r2SCAN+rVV10 gives CsAsPo2 (R-3m) a states at Fermi level with spin-orbit coupling of 0.008 per eV per atom.
r2SCAN shifted to the HSE06 gap predicts that SrTcH9 (P63/mmc) has a refractive index at long wavelengths of 2.00, an electronic permittivity of 4.00, a refractive index at 589 nm of 2.05, a birefringence at long wavelengths of 0.072, a birefringence at 589 nm of 0.084 and a Abbe number of 28.
r²SCAN gives La2IrCuC (P4/mmm) a volume of 21.9 Å³/atom.
r2SCAN+U+rVV10 gives Tl3Mn2Br8 (C2/m) a plasma frequency of 1.19 eV, a rms Fermi velocity of 2.36 ×10⁵ m/s, a resistivity times mean free path of 89.2 ×10⁻¹⁶ Ω m², a lowest plasma frequency of 0.52 eV, a highest plasma frequency of 1.82 eV and a resistivity times mean free path along best axis of 42.6 ×10⁻¹⁶ Ω m².
r²SCAN predicts that Sr2PdCu4Sb3 (P-4m2) has a colour CIELAB (L*) of 73, a colour CIELAB (a*) of 1, a colour CIELAB (b*) of 4 and a colour CIELAB (C*) of 4.
r²SCAN predicts that Mg8NiZn2 (C2/m) has a colour CIELAB (L*) of 91, a colour CIELAB (a*) of 0.00, a colour CIELAB (b*) of 0.00 and a colour CIELAB (C*) of 1.
r²SCAN gives CaLa4Y4 (P-1) a volume of 36.6 Å³/atom.
r²SCAN gives Ba3IrO6 (C2/m) an electron density of states mass of 2.1 m_e, an effective density of conduction states at 300 K of 7.7e+19 per cm³, a distance to the next conduction band of its spin of 0.25 eV, a hole mass of 4.2 m_e, a hole density of states mass of 6.0 m_e and an effective density of valence states at 300 K of 3.6e+20 per cm³.